First-principles data

AlLiK2As2 (Ibam) | r²SCAN+rVV10 | mean linear thermal expansion at 300 K in the full quasi-harmonic approximation by r2SCAN 23.6 10⁻⁶/K | share of the positive part of the expansion at 300 K that modes with a negative Grüneisen parameter cancel, by r2SCAN 0.00 %
PdYLiGe2 (I-4m2) | r²SCAN | volume 17.8 Å³ per atom
C5N4 (I-4) | r²SCAN | shear modulus 380 GPa | Young's modulus 858 GPa
CuMgLa (P-62m) | anisotropic Eliashberg theory in PBEsol | superconducting temperature by anisotropic Eliashberg theory 3.2 K
In2Y4O (I4/mmm) | r²SCAN | shear modulus 44 GPa | Young's modulus 110 GPa
V4Mn3GdO12 (Im-3) | r²SCAN+U | theoretical least direct gap 0.45 eV
InBi3S6 (R3m) | Boltzmann equation in r²SCAN+rVV10 | share of the lattice thermal conductivity that is tunnelling between modes at 300 K by the Boltzmann equation in r2SCAN 17.59 % | mean width of the phonons, as a share of their frequency, at 300 K by the Boltzmann equation in r2SCAN 5.86 % | mean lattice thermal conductivity at 300 K by the Boltzmann equation in r2SCAN 1.46 W/(m K)
wollastonite-1A (monocalcium silicate) | r²SCANh, of the electrons alone, at long wavelengths | birefringence 0.015 | refractive index 1.625; vs observed: size of the birefringence = 0.014 (wollastonite, single crystal, at 589 nm), refractive index = 1.632 (wollastonite, at 589 nm, single listed value)
GaPt2Sb (P-6m2) | r²SCAN+rVV10 | density 12.95 g/cm³ | energy above competing phases 52 meV/atom | cohesive energy 5.05 eV/atom | states at Fermi level 0.35 per eV per atom
TaON (C2/m) | r²SCAN+rVV10 | magnetic moment 0.00 μB per atom
In3AsS2 (Pmn21) | a learned potential, harmonic, on a structure that the potential relaxed and DFT didn't | lowest optical phonon at Γ (negative if imaginary) by a learned potential 32 cm⁻¹ | highest phonon at Γ without the LO shift by a learned potential 346 cm⁻¹ | lowest phonon among the waves that double the cell (negative if imaginary) by a learned potential 17 cm⁻¹ | most imaginary phonon (negative, or 0 if there is none) by a learned potential 0 cm⁻¹ | top of the phonon spectrum by a learned potential 351 cm⁻¹ | mean phonon frequency by a learned potential 171 cm⁻¹
Mg2Zn3SeS4 (Cmc21) | r²SCAN | density 3.50 g/cm³ | energy above competing phases 18 meV/atom | cohesive energy 3.43 eV/atom
Ga5CuTe8 (P-42m) | r²SCAN | bulk modulus 36 GPa
calcium tellurate (Pbcn) | Boltzmann equation in r²SCAN | share of the lattice thermal conductivity that is tunnelling between modes at 300 K by the Boltzmann equation in r2SCAN 5.26 % | ratio of the best direction's lattice thermal conductivity to the worst's at 300 K by the Boltzmann equation in r2SCAN 1.83 | lattice thermal conductivity in r2SCAN at 300 K in the worst direction 4.24 W/(m K) | mean width of the phonons, as a share of their frequency, at 300 K by the Boltzmann equation in r2SCAN 1.53 % | mean lattice thermal conductivity at 300 K by the Boltzmann equation in r2SCAN 5.65 W/(m K)
orthorhombic barium silicide, temperature: 300, carriers: electrons, doping: 19 | r²SCAN | polar phonon's effective energy 20 meV | longitudinal modulus, as AMSET was given it 61 GPa
ordered Mg0.5Zn0.5S (P-4m2) | r²SCANh, of the electrons alone, at long wavelengths | birefringence 0.027 | refractive index 2.095
VSbO5 (Cc) | r²SCAN, of the electrons alone, at long wavelengths | birefringence 0.213 | refractive index 2.102
(010)-oriented Bi2RhSr surface (Cmcm) | r²SCAN+rVV10 | surface energy 0.64 J/m²
(210)-oriented ZnMg3Ca surface (P21/m) | r²SCAN | work function 3.54 eV
Ga2Sc6N (Fm-3m) | r²SCAN | volume 18.8 Å³ per atom
Ta2Fe2LaSr3O12 (P1) | r²SCAN | largest atomic moment 3.70 μB | magnetisation 0.00 T | lead of parallel spins over the best other order -5 meV per magnetic atom
CuZn2V2O8 (P-1) | r²SCAN+U | bulk modulus 83 GPa
Zn17Tm2 (R-3m) | r²SCAN with the coupling to phonons | Sommerfeld coefficient γ in r2SCAN 11.78 mJ/(mol K²)
Pd5Mg2Y (I4/mmm) | r²SCAN | mean ε2 of the transitions between bands from 800 to 2500 nm 31.9 | mean absorption of a small sphere in water from 700 to 1350 nm 7.2 μm² per μm³ | mean absorption of a small sphere in water from 400 to 700 nm 15.8 μm² per μm³
gallium(II) telluride (R3m) | r²SCAN with the gap of HSE06, with independent particles | highest principal long-wave refractive index 3.08 | energy of the single oscillator that stands for its dispersion 4.5 eV
Sc5Ni2Al3 (Cmcm) | phonons alone in PBEsol, at 300 K | mean free path of electrons at 300 K 2.8 nm
β-lithium sulphate | r²SCAN+rVV10 | density 2.28 g/cm³ | energy above competing phases -135 meV/atom | cohesive energy 4.60 eV/atom; vs observed: density = 2.21 g/cm³ (monoclinic, 298 K)
CuGeON (Pmc21) | r²SCAN | density 5.23 g/cm³ | energy above competing phases 102 meV/atom | cohesive energy 4.48 eV/atom
Al2Ga4O9 (C2/m) | an independent-particle absorption spectrum (r²SCAN, shifted to HSE06's gap) | theoretical height of the onset of absorption above the band gap 0.10 eV | birefringence at 589 nm 0.020 | refractive index at 589 nm 1.82
Ga2Ba3As4 (Pnma) | HSEsol, of the electrons alone, at long wavelengths | birefringence 0.171 | refractive index 3.076
Al2Co15Y2 (R-3m) | r²SCAN | magnetic moment 1.23 μB per atom
Cu2SrO2 (I41/amd) | Boltzmann equation in r²SCAN | share of the lattice thermal conductivity that is tunnelling between modes at 300 K by the Boltzmann equation in r2SCAN 13.31 % | ratio of the best direction's lattice thermal conductivity to the worst's at 300 K by the Boltzmann equation in r2SCAN 1.09 | lattice thermal conductivity in r2SCAN at 300 K in the worst direction 2.45 W/(m K) | mean width of the phonons, as a share of their frequency, at 300 K by the Boltzmann equation in r2SCAN 5.58 % | mean lattice thermal conductivity at 300 K by the Boltzmann equation in r2SCAN 2.52 W/(m K)